ordered K0.5Na0.5ICl2 in P-1, No. 2 | DFT-r2SCAN | mean electronic dielectric constant ε∞ 3.059 | mean long-wavelength refractive index 1.749
BaLa in P-6m2, No. 187, at the lattice parameters of BaSr | GAM | density of electronic states g(E) within roughly 0.2 eV on either side of the Fermi level 6.976 states/eV per atom | average electron speed at the Fermi level 0.610 10⁵ m/s
Sc2Se2Te in Immm, No. 71 | PET-OMAD-S (machine-learned potential) | E_form -1.53 eV per atom
KAuSeS in Pmc21, No. 26 | DFT-PBEsol | static εr 10.6